Compound  System  Theory  Remark  Result
W(110) with a (2×1) array of threefold-coordinated O adatoms at a coverage of 0.5 ML  reaction SiMe3(NMe2) → C5H14NSi* + H* (by C-H scission, on the surface's metal atoms; SiMe3(NMe2) = (dimethylamino)trimethylsilane), 1.13 nm² periodic slab model  r²SCAN+rVV10  -  Bader net atomic charge of the reacting C at the saddle point 0.63 e; Bader net atomic charge of the reacting H at the saddle point -0.42 e
CH* on Si-terminated tetragonal MoSi2(112) precovered with 16.9 Si*/nm²  periodic surface cell of 1.24 square nanometres  r²SCAN+rVV10//rev-vdW-DF2  the same calculation in rev-vdW-DF2 missed its lab check on clean surfaces; the surface itself rearranges; the layer rearranges into a lower form than its reference; the layer has a lower arrangement that the search missed  energy of formation from CH4(g) and H2(g) 0.96 eV; shift in adsorption energy vs. the clean surface (positive if weaker) 0.11 eV
the reactant complex of the gas-phase abstraction Ni(tmeda)Cl2 + OH → Ni(CH3N(CH3)CH2CHN(CH3)CH3)Cl2 + H2O  doublet; tmeda: tetramethylethylenediamine  ωB97X-D3(BJ)  spin-contaminated  d(C–H) for the bond broken by the reaction 1.10 Å; Mayer bond order of the C–H bond broken in the reaction 0.91; O–H distance (bond formed in the reaction) 2.44 Å; Mayer bond order of the O–H bond formed in the reaction 0.00
β-Si3N4  interstitial H atom next to Si-site Ti, C1-symmetric defect with net charge +1  HSE06 at r²SCAN's lattice  -  H–N bond length at the defect 1.068 Å; d(H···N) from the defect H to the closest acceptor it faces 1.642 Å